CH2NH* on Si-terminated NbSi2(10-12); detailed balance with unit sticking on r²SCAN+rVV10//rev-vdW-DF2 (remark: the same calculation in rev-vdW-DF2 missed its lab check on binding energies); desorption rate constant at 200 °C, log10(k/s⁻¹) -3.6; desorption rate constant at 300 °C, log10(k/s⁻¹) 0.2; desorption rate constant at 400 °C, log10(k/s⁻¹) 2.8
AlCl3 adsorbed on Al-terminated θ-CuAl2(001); detailed balance with unit sticking on r²SCAN+rVV10//rev-vdW-DF2 (remark: the same calculation in rev-vdW-DF2 missed its lab check on binding energies); desorption rate constant at 200 °C, log10(k/s⁻¹) -2.2; desorption rate constant at 300 °C, log10(k/s⁻¹) 1.0; desorption rate constant at 400 °C, log10(k/s⁻¹) 3.2